PBEsol gives rhombohedral BaZnGe2O6 in No. 148 (on the lattice of SrZnGe2O6) a harmonic mean of the directional hole effective masses of 1.769 m_0, a VRH shear modulus G of 54.31 GPa, a polycrystalline Young's modulus (Hill) of 144.7 GPa, a C11 of 273.5 GPa and a C12 of 104.3 GPa.
PBEsol predicts that orthorhombic Sc3BiO7 in No. 63 has a m_e* of 0.67 m_0.